Simulation summary

Calculations on the mean line of the regular Ga atoms inside the Al0.25Ga0.75N in a stack of Al0.25Ga0.75N grown pseudomorphically on GaN(0001) with HSE06 ΔSCF (remark: one small model of the interface; the alloy is an ordered stand-in; includes this model's interface dipole) yield a Ga 2p core-level shift vs. GaCl3 gas (solid BE from the GaN VBM, gas BE from the vacuum level) of -11.04 eV. Calculations on a Cl_O center in ferroelectric LiNbO3 (space group R3c) with HSE06 (remark: a further charge may be stable; this method missed its lab check) yield a highest thermodynamically stable charge state of 1 e and a lowest thermodynamically stable charge state of 0.00 e. Calculations on the acid dissociation equilibrium [In(C2H8N2)(H2O)4]³⁺ ⇌ [In(C2H8N2)(OH)(H2O)3]²⁺ + H⁺ in water (ligand, in any protonation state: ethylenediamine) with PBE0-D3(BJ)/SMD//B3LYP-D4 with no outer waters and a literature proton hydration energy (remark: the same calculation in ωB97M-V/SMD missed its lab check; the method's mean absolute error on like measurements is 4.1 log units) yield a −log₁₀ K_a (T = 25 °C) of 1.5. Calculations on wurtzite AlN doped with Zr (18.8% of cation sites), charge-compensated by cation vacancies (6.25% of cation sites) (no applied stress, one SQS realization with cell contents Al36Zr9N48, uniformly poled (one domain)) with LDA (remark: the same calculation in r2SCAN+rVV10 missed its lab check) yield a d33 of 14.7 pm/V, a d31 of -5.6 pm/V, a d15 of -3.7 pm/V and a thin-film piezoelectric coefficient d33,f along c, substrate-clamped of 9.11 pm/V. Calculations on F2 on clean amorphous InGaZnO4 (coverage 0.86 per nm², reacted: split into F (on Ga and Zn) and F (on Zn), 1 F-F bond opened) with RPBE-D3//r²SCAN+rVV10 (remark: not checked against measurements; one small patch, and a learned potential made the glass; other products may be lower) yield a reactive adsorption energy E_ads vs. gas-phase adsorbate (more negative = stronger binding) of -3.89 eV. With vdW-DF2, we obtain for RuCp2 adsorbed on bare Ru(0001) (coverage 0.99 per nm², reacted: split into RuC10H9 (on Ru) and H (on Ru), 2 Ru-C and 1 C-H bonds opened) (remark: the same calculation in r2SCAN+rVV10 missed its lab check; other products may be lower) a reactive adsorption energy E_ads vs. gas-phase adsorbate (more negative = stronger binding) of -0.28 eV. With DD-r²SCAN, we obtain for a N_i center in 4H-SiC (M_tot = 0 μ_B at q = +1, M_tot = 1 μ_B at q = 0) (remark: such values missed their lab check) an emission linewidth at 0 K for electron capture by the +1 charge state of 0.48 eV. With r²SCAN with spin–orbit coupling, we obtain for Cu1 Hf2 Si4 (space group Cmcm) (r²SCAN geometry, c < a < b setting) a ρ₀λ product along a (constant mean free path approximation) of 17.0 ×10⁻¹⁶ Ω m², a b-axis ρ₀λ figure of merit in the constant-mean-free-path approximation of 55.3 ×10⁻¹⁶ Ω m², a c-axis ρ₀λ figure of merit in the constant-mean-free-path approximation of 20.8 ×10⁻¹⁶ Ω m² and a ρ_0λ from the directionally averaged conductivity in the constant-mean-free-path approximation of 24.0 ×10⁻¹⁶ Ω m². With rev-vdW-DF2, we obtain for the band of the Si-H stretch of SiH bonded to three Si (one mode per cell) at the reacting site after the step GeH4(g) → GeH3* + H* (at the two atoms of one dimer (bare Si and bare Si)) on Si(001)-2×1 surface without adsorbates (simulation cell of 2.4 nm²) (remark: the product may have lower forms) a harmonic frequency of 2080 cm-1. With ωB97M-V/SMD//B3LYP-D4, we obtain for the third transition state in the aqueous cleavage of the Si-Si bond of Si(OSiH3)(SiH3)(OH)-SiH3 (a cluster model of silicon with oxygen) by HF2⁻ (3 further explicit waters, etchant at 1 mol/L, associative path; at this point: H transfer) a partial charge on the central Si from IAO population analysis of 1.58 e and a partial charge on the leaving silicon from intrinsic atomic orbital analysis of -0.16 e. With rev-vdW-DF2, we obtain for the Sb_Co defect 4.1 Å beneath the Al/Co-terminated (110) surface of CoAl (remark: this method missed its lab check on pure metals) an incorporation energy of Sb in place of Co (Sb supplied by gaseous SbH3 minus 3/2 H2, removed atom added to the ferromagnetic Co crystal) of 3.09 eV. With HSE06 on r²SCAN+rVV10 geometries, we obtain for antipolar Pbca HfO2 with cation-site fractions of 6.25% Mo and 3.12% compensating vacancies (fully relaxed Hf29Mo2O64 supercell, one special quasi-random structure) (remark: not checked against measurements) a relative energy with respect to the ferroelectric Pca2_1 phase of -3.5 meV per formula unit.